Simulation summary

| Crystal | System | Functional | Remark | B$_{H}$ [GPa] | VRH shear modulus [GPa] |
|---|---|---|---|---|---|
| tetragonal (P42/nmc) Hf0.5Zr0.5O2 with Y on 12.5% of the cation sites, Ti on 6.25% of the cation sites and compensating vacancies on 3.12% of the O sites | stress-free, one quasi-random Hf13Zr13Y4Ti2O62 cell | r2SCAN+rVV10 | not checked against measurements; the tetragonal cell is distorted, and is tetragonal only on average | 152 | 46 |
| polar orthorhombic (Pca21) HfO2 with uncompensated vacancies on 1.56% of the O sites | stress-free, Hf32O63 cell | HSE | not checked against measurements | 219 | 118 |
| ZrO$_{2}$ (polar orthorhombic, No. 29) doped with Lu and Nb on 12.5% and 12.5% of the cation sites respectively | stress-free, one quasi-random Zr24Lu4Nb4O64 cell | r2SCAN+rVV10 | not checked against measurements | 193 | 103 |
| polar orthorhombic (Pca21) ZrO2 with Nb on 12.5% of the cation sites and N on 6.25% of the anion sites | stress-free, one quasi-random Zr28Nb4O60N4 cell | r2SCAN+rVV10 | not checked against measurements | 211 | 109 |